* O vacancy with added H near the Al$_{2}$O$_{3}$/GaN(0001) interface, a-Al$_{2}$O$_{3}$/GaN(0001) Ga-face, interface 1, 4.8 Å into the a-Al$_{2}$O$_{3}$: r2SCAN meta-GGA (remark: one site in one model; one charge is only metastable; the glass itself may hold the carrier; the same calculation in HSE06 missed its lab check) ε(+1/0) − E$_{VBM}$, GaN 3.31 eV
* S_N at a two-Si-backed N dangling-bond site near the interface of Si$_{3}$N$_{4}$ with the polar faces of GaN, a-Si$_{3}$N$_{4}$/GaN(0001) Ga-face, interface 1, 2.7 Å into the a-Si$_{3}$N$_{4}$: HSE06 hybrid DFT (remark: one site in one model; a metastable level; this method missed its lab check) ε(+2/+1) − E$_{VBM}$, GaN 1.49 eV
* an N vacancy with added F near the interface of Al2SiO5 on GaN(0001), 1.5 Å into the GaN from interface 1, the Ga face, (0001), of GaN against Al2SiO5: HISS (remark: one site in one model; a metastable level in HSE06; the same calculation in HSE06 missed its lab check) ε(+2/+1) − E$_{VBM}$, GaN 3.28 eV
* a Ga vacancy near the interface of SiO2 on GaN(1-100), 6.3 Å into the GaN from interface 1, at a site bonded to 4 N: r2SCAN meta-GGA (remark: one site in one model; a metastable level in HSE06; a broken-symmetry spin state; the same calculation in HSE06 missed its lab check) ε(+1/0) − E$_{VBM}$, GaN 0.05 eV